First-principles data

Q: What does PBEsol give for polar orthorhombic (Pca21) ZrO2 with Y on 12.5% of the cation sites and compensating vacancies on 3.12% of the O sites (clamped to the polar phase's (001) plane at 0% biaxial strain, in its own lowest orientation, one quasi-random Zr28Y4O62 cell) (remark: not checked against measurements; a more distorted form of the stress-free polar phase is lower)?
A: The total energy relative to the ferroelectric orthorhombic (Pca2_1) film is 0.0 meV per formula unit.

Task: estimate the HSE06 on r2SCAN geometries result for an O atom (bonded to 2 Ga and 1 Zn at 1.79 to 2.02 Å) in amorphous gallium zinc oxide with an atomic Ga:Zn ratio of 2:1 (melt-quench model no. 5, without defects) (remark: such values missed their lab check; a learned potential made the glass).
Answer: ¹⁷O QCC (C_Q) 5.68 MHz

Q: What does DD-RSH-CAM give for a B substitutional on La in rhombohedral LaAlO3?
A: The lower end of the stable charge-state range is -2 e.

Task: estimate the HSE06 result for a C vacancy with added 3 H near the interface of nitrided SiO2 on the polar faces of 4H-SiC (4H-SiC (0001) Si-face/SiO2 after nitridation, interface 1, 3.8 Å into the 4H-SiC) (remark: one site in one model; not checked against measurements).
Answer: total energy gain from adding 3 free H atoms, charge state +2 throughout 5.06 eV, total energy gain from adding 3 free H atoms, charge state +1 throughout 7.40 eV, total energy gain from adding 3 free H atoms, charge state 0 throughout 6.94 eV, total energy gain from adding 3 free H atoms, charge state -1 throughout 7.07 eV, binding energy (positive if bound) relative to 3 free H atoms (Fermi level at the VBM of 4H-SiC) 6.17 eV and binding energy (positive if bound) relative to 3 free H atoms (Fermi level at mid-gap of 4H-SiC) 7.40 eV

Task: estimate the r2SCAN result for a Zn substitutional on Si in 4H-SiC (space group P6_3mc, hexagonal) (Si(h) site, total magnetization 1 μ_B (q = -1) and 0 μ_B (q = -2)) (remark: from an extrapolated curve; such barriers missed their lab check, and real ones can be far lower).
Answer: classical thermal barrier for hole capture from the 1D configuration-coordinate model, starting charge state -2 1.08 eV

Q: What does r2SCAN on HSE06 geometries give for a Zr substitutional on La next to an O interstitial in hexagonal La2O3 (space group P-3m1, trigonal) (charge 0, spin 1/2, about Cs symmetry, nucleus: O with 1 O at 2.12 Å and 5 La at 2.42 to 2.99 Å, with the most spin) (remark: this charge is never the stable one)?
A: The ¹⁷O quadrupole coupling constant is -7.39 MHz and the atomic spin population (Voronoi partitioning) is 0.477 electrons.

Q: What does r2SCAN+rVV10//rev-vdW-DF2 give for Ir(cyclo[CCH2CH2CHCHCH2CH2CH])(MeCp) adsorbed on Ir(111) precovered with 3.7 N per nm² (simulation cell of 1.61 nm² in the surface plane) (remark: the same calculation in rev-vdW-DF2 missed its lab check on clean surfaces; an adsorbate's ring lies on the surface, and has nearly left its metal)?
A: The reaction energy of formation from solid iridium, gaseous CH4 and gaseous H2 is 13.35 eV and the change in adsorption energy relative to the clean surface (positive = weaker binding) is 0.79 eV.

Q: What does r2SCAN+rVV10//rev-vdW-DF2 give for the surface reaction BH3(ads) + I(ads) → BH2(ads) + HI(ads) on Mo(321) bearing 6.3 preadsorbed I per nm² (simulation cell of 1.11 nm² in the surface plane) (remark: not checked against measurements; an adsorbed state may be short-lived)?
A: The energy of reaction with all species adsorbed separately is 1.41 eV.

Task: estimate the PBEsol ΔSCF on r2SCAN geometries result for a Ge substitutional on Zn in zinc blende ZnS (space group F-43m, cubic) (charge +2, atom: S with 1 Ge at 2.26 Å and 3 Zn at 2.46 Å, 2.3 Å from the defect) (remark: such values missed their lab check, which had only other elements).
Answer: EB(S 2p) − EB(S 2p, perfect crystal) 1.45 eV

Task: estimate the r2SCAN result for an In atom (bonded to 5 O and 1 H; to 5 O without the defect; 2.08 Å from the defect) at interstitial H (charge -1; as H on metal; nearest metals Zn at 1.9 Å, Ga at 2.0 Å, In at 2.1 Å, In at 3.1 Å and In at 3.1 Å) in amorphous multicomponent oxide with In, Ga and Zn cations in a mole ratio of 10:1:1 (remark: such values missed their lab check, which had only other elements; a learned potential made the glass; usually not the lowest form at this charge; the sign means little, as η is near 1).
Answer: quadrupole coupling constant C_Q of ¹¹⁵In -119 MHz and quadrupole asymmetry parameter η 0.91

Task: estimate the r2SCAN result for Sb on Ni's site in amorphous Ni55W45 (mean over sites) (remark: not checked against measurements; a learned potential made the glass).
Answer: substitutional formation energy referenced to bulk Sb and bulk Ni 0.93 eV

Task: estimate the PBE0-D3(BJ)/SMD//B3LYP-D4 result for H3PO4-induced splitting of Si(OH)F2-OSiH3 (SiO2 model cluster) at its Si–O bond with H3O⁺ as co-reactant under aqueous conditions (3 extra explicit H2O, [preassociated etchant] = 1 M, associative mechanism) (remark: this method missed its lab check; the change with temperature is unreliable).
Answer: log10(k_Eyring/s⁻¹) per bond at 80 °C with 1 mol/L pre-associated etchant 1.8 and log10(k_Eyring/s⁻¹) per bond at 160 °C with 1 mol/L pre-associated etchant 1.9

Task: estimate the HSE06-D3//r2SCAN+rVV10 result for O2 adsorbed on GaN(0001) with 3/4 of the surface Ga atoms capped by H (coverage 0.95 per nm², reacted: O2H (with H from the surface, on Ga)) (remark: not checked against measurements; the slab has an unscreened polarization field; other products may be lower).
Answer: reaction energy for chemisorption from the gas, with reaction at the surface (negative = exothermic) -2.28 eV

Task: estimate the LC-ωPBE-D3(BJ)/SMD//B3LYP-D4 result for the Si-N cleavage reaction in silicon nitride wet etching by aqueous NH2O⁻ (model cluster Si(NH2)3-N(SiH3)2) (microsolvated by 3 extra waters, 1 mol/L etchant, associative route) (remark: this method missed its lab check; ωB97M-V's Si-N barriers are far below those from measured etch rates).
Answer: ΔG‡(25 °C, largest rise from reactants or any earlier minimum) 67.6 kJ mol⁻¹ and log10 of the per-bond transition state theory rate in s⁻¹ at 25 °C in 1 M etchant 1.0

Q: What does rev-vdW-DF2 on r2SCAN+rVV10 geometries give for one Se atom on free-standing bicrystalline graphene with a 21.8° misorientation (pentagon-heptagon tilt boundary) (remark: r2SCAN+rVV10 missed the one such barrier measured; bonds of the sheet break open; the atom probably desorbs more easily than it passes; partly strain, at r2SCAN+rVV10's lattice constant)?
A: The through-sheet diffusion barrier measured from the landing position is 6.65 eV.

Q: What does HSE06 give for a Ti substitutional on Ga next to H at an interstitial site in monoclinic Ga2O3 (charge +1, spin 1/2, on the Ga site with 6 O at a mean 2.00 Å, about C1 symmetry, nucleus: H with 1 O at 0.98 Å, part of the defect, 2.86 Å from the atom with the most spin)?
A: The smallest-magnitude principal value of the ¹H hyperfine tensor is -2.19 MHz, the ¹H principal hyperfine coupling constant (intermediate in magnitude) is -3.13 MHz and the largest-magnitude principal value of the ¹H hyperfine tensor is 7.09 MHz.

Task: estimate the LAK on r2SCAN geometries result for the nearest metal to an H on metal at an O vacancy holding one H (charge -1; with two electrons trapped on metals) in amorphous In-Zn oxide (In:Zn = 2:1) (remark: such values missed their lab check, which had only other elements; a learned potential made the glass; most sites may ionize in a larger cell; some sites aren't minima in HSE06; some sites include a lasting rearrangement of the glass; most sites are probably less stable than at charge +1).
Answer: mean absolute nuclear quadrupole coupling constant C_Q of indium-115 across 12 sites where that atom is indium 257 MHz, lowest absolute value of C_Q(¹¹⁵In) across 12 sites occupied by indium 95 MHz, ¹¹⁵In quadrupole coupling e²qQ/h (C_Q), largest magnitude among 12 sites occupied by In 432 MHz, standard deviation (1σ) of the magnitude of the ¹¹⁵In quadrupolar coupling constant C_Q over 12 In sites 110 MHz, mean absolute value of C_Q(In-115) over the 7 sites bonded to 4 O plus 1 H 256 MHz and mean absolute value of C_Q(In-115) over the 4 sites bonded to 5 O plus 1 H 241 MHz

Task: estimate the r2SCAN+rVV10//rev-vdW-DF2 result for the reaction H2* → 2 H* on Al-terminated γ-TiAl(110) precovered with 8.8 H per nm² (1.37 nm² cell) (remark: not checked against measurements; the slab's lower magnetic state isn't used).
Answer: energy of reaction with all species adsorbed separately -0.41 eV

Q: What does HSE06 ΔSCF on r2SCAN geometries give for an O atom (neighbours In at 2.04 Å (which has 4 O), In at 2.10 Å (5 O), In at 2.10 Å (6 O); 2.86 Å from the defect) at an O vacancy holding one H (charge +1; as H on metal; the missing O was bonded to 4 In; nearest metals In at 2.0 Å, In at 2.3 Å, In at 2.4 Å, In at 2.8 Å and In at 4.0 Å) in In2O3 in the amorphous state (remark: not checked against measurements; a learned potential made the glass; without the cell's charged background, about 0.2 eV higher per unit of positive charge)?
A: The EB(O 1s) − ⟨EB(O 1s, defect-free film)⟩ is -0.05 eV.

Q: What does ωB97M-V//ωB97X-D3(BJ) give for the gas-phase dissociation MnCp(CO)2(NCMe)⁺ → Mn(CO)2(NCMe) + Cp⁺ (NCMe: acetonitrile) (remark: not checked against measurements; the double hybrid and the other functionals disagree; spin-contaminated)?
A: The dissociation energy D_0 is 6.15 eV.

Task: estimate the r2SCAN+rVV10//rev-vdW-DF2 result for the reaction Hf(CH3)(Cp)* → Hf(CH3)* + (Cp)* on Si-terminated HfSi(210) (axes b < c < a) (remark: the same calculation in rev-vdW-DF2 missed its lab check; the saddle has no imaginary mode on a rigid slab; the barrier may be too low, as DFT didn't follow the whole path; a much lower path may exist; DFT didn't follow the whole path).
Answer: activation energy (Ea) relative to the adsorbed reactant state 2.58 eV

Task: estimate the r2SCAN result for a Sb substitutional on Sn next to a vacancy on the Sn sublattice in rutile SnO2 (ground-state structure at each charge state q) (remark: not checked against measurements).
Answer: charge-state -3 relaxation volume, Fermi level pinned to the valence band edge 5.8 Å^3, defect relaxation volume in charge state -3 at EF = E_CBM -19.9 Å^3, strain derivative of the defect formation energy, dE_f/dε, for biaxial tension in the (001) plane, q = -3, EF at the VBM -127 meV/% and linear coefficient of E_f(ε) for uniaxial stress in the [100] direction, ε > 0 in tension, charge state -3, εF at the VBM -25 meV/%

Task: estimate the HISS result for hydrogen interstitial defect in a-In-Ga-O, In/Ga = 3/1 (180-atom cell, configuration 1, Fermi energy at the conduction band edge, ½H2 reference) (remark: a learned potential made the glass; the activation energy is too high, to judge by measurements).
Answer: E_f + Em (lowest formation energy, long-range migration barrier), q = +1 0.25 eV

Task: estimate the r2SCAN result for an O atom (bonded to 3 In; 2.87 Å from the defect) at interstitial H (charge -1; as H on metal; nearest metals In at 1.8 Å, In at 1.9 Å, Zn at 2.7 Å, Zn at 3.4 Å and In at 3.4 Å) in amorphous multicomponent oxide with In, Ga and Zn cations in a mole ratio of 5:1:3 (remark: such values missed their lab check; a learned potential made the glass; usually not the lowest form at this charge; includes a lasting rearrangement of the glass).
Answer: ¹⁷O QCC (C_Q) 3.90 MHz and quadrupole asymmetry parameter η 0.22

Q: What does r2SCAN+rVV10//rev-vdW-DF2 give for the reaction N2H4* → 2 NH2* on Rh(111) precovered with 1.3 (Cp) per nm² (1.57 nm² cell) (remark: the same calculation in rev-vdW-DF2 missed its lab check on clean surfaces' barriers; the slab's lower magnetic state isn't used)?
A: The activation energy (Ea) relative to the adsorbed reactant state is 0.42 eV and the activation barrier for the back reaction starting from separately adsorbed products is 1.96 eV.

Task: estimate the r2SCAN+rVV10 on r2SCAN geometries result for an extra Mo atom in amorphous Al3O3N (charge 0, mean over cells' lowest sites) (remark: not checked against measurements; a learned potential made the glass).
Answer: solution energy with bulk molybdenum as the reference state 4.12 eV and solution energy (atomic Mo reference) -1.87 eV

Q: What does r2SCAN+rVV10 give for the reaction Hf-O + NH3 → Hf-NH2 + H-O of one molecule with one Hf-O bond in amorphous HfAl2O5 (at one 2 Å bond picked as typical, with the attacked Hf bonded to 7 O, and the leaving O to 1 Al and 2 Hf at angles of 103° and 121° to the bond, before the molecule comes) (remark: a learned potential made the glass)?
A: The net charge on the attacked Hf by Bader partitioning is 2.61 e and the q_Bader(leaving O) is -1.42 e.

Task: estimate the r2SCAN result for a Ge substitutional on Si in IrSi (space group Pnma, orthorhombic) (remark: not checked against measurements).
Answer: defect formation energy of dissolved Ge, chemical potentials fixed by bulk Ge and bulk Si 0.80 eV

Task: estimate the result of a collision-limit estimate on PBE0-D3(BJ) for the gas-phase reaction Hf(NMe2)3(acac) → Hf(NMe2)2(acac) + NMe2 (acac: acetylacetonato) (remark: not checked against measurements).
Answer: log10 k∞ (s⁻¹), upper bound, 200 °C -10.7, log10 k∞ (s⁻¹), upper bound, 300 °C -5.2 and log10 k∞ (s⁻¹), upper bound, 400 °C -1.5

Task: estimate the r2SCAN ΔSCF result for a Hf atom (bonded to 6 O at 1.97 to 2.48 Å and 1 N at 2.54 Å; bonded to the added O; 2.6 Å into the monoclinic HfO2(010) from the electrode's outer plane) at interstitial O (4.1 Å into the monoclinic HfO2(010) from the electrode's outer plane) in a stack of m-phase HfO2(010) film between TiN(001) contacts (remark: atoms' shifts narrowly missed their lab check; one small model of the interface; the stack has a lower, rebuilt form; includes a wider rearrangement of the stack; atoms move off their sites; without the defect, a final state screened by an electron from the metal, up to 1 eV under the poorly screened one; a final state screened by an electron from the metal, up to 1 eV under the poorly screened one; the frozen core made Hf's shifts 21% too large in test molecules).
Answer: Hf 4f CLS vs. the same atom with the defect absent 0.60 eV

Q: What does optB88-vdW on rev-vdW-DF2 geometries give for an ordered monolayer of the carboxylic acid C13H23F3O2 (R-COOH → RCOO* + ½ H2, R = 12,12,12-trifluorododecyl) on bare Ta(110) (3.72 molecules per nm², 2 per cell) (remark: this kind of calculation missed its lab check; such changes were mostly too negative; noisy by about 0.05 eV; a carboxylate has bent over, and binds through its carbon too)?
A: The work function shift ΔΦ on coating is -0.22 eV.

Q: What does HSE06 ΔSCF on r2SCAN geometries give for a Ga atom (neighbours O at 1.82, 1.82, 1.89 and 1.89 Å; nearest metal In at 3.14 Å; 2.32 Å from the defect) at interstitial H (charge +1; as a hydroxyl; nearest metals Ga at 2.3 Å, In at 2.4 Å, Ga at 2.6 Å, In at 3.0 Å and In at 3.4 Å) in amorphous indium gallium oxide with an atomic In:Ga ratio of 2:1 (remark: not checked against measurements; a learned potential made the glass; without the cell's charged background, about 0.2 eV higher per unit of positive charge)?
A: The EB(Ga 2p) − ⟨EB(Ga 2p, defect-free film)⟩ is 0.12 eV.